Sn interfacial diffusion along the coincidence boundary between Cu(111) and 3C-SiC(111) terminated by Si (13:9 surface unit cells, twist angle 13.9°, in-plane strain in SiC of -1.4% and -1.4%) was studied in PBEsol (remark: the same calculation in r2SCAN missed its lab check; an idealized interface), where its energy difference between substitutional Sn and the most stable state of Sn there equals 0.00 eV and its relative energy of the substitutional Sn–vacancy pair on Cu sites, referenced to the most stable Sn state there equals 0.76 eV.
Within r2SCAN, Sn grain boundary diffusion along the Σ9 (221)[1-10] symmetric tilt boundary in fcc Rh (remark: this method missed its lab check) is found to have an energy difference between substitutional Sn and the most stable state of Sn there of 0.00 eV, a relative energy of the substitutional Sn–vacancy pair on Rh sites, referenced to the most stable Sn state there of 0.50 eV and an energy difference between the Sn interstitial or interstitialcy and the most stable state of Sn there of 1.87 eV.